DFT results

| Compound | System | Method | Remark | Nuclear quadrupole interaction constant C_Q(¹¹⁵In) [MHz] |
|---|---|---|---|---|
| amorphous InGaO_x (In/Ga = 3/1) | In atom (bonded to 4 O; to 5 O without the defect; 2.29 Å from the defect) at an O vacancy (charge 0; the missing O was bonded to 2 In and 1 Ga; nearest metals In at 1.6 Å, Ga at 1.6 Å, In at 2.3 Å, In at 3.2 Å and Ga at 3.5 Å) | HSE06 on r²SCAN geometries | such values missed their lab check, which had only other elements; a learned potential made the glass | -389 |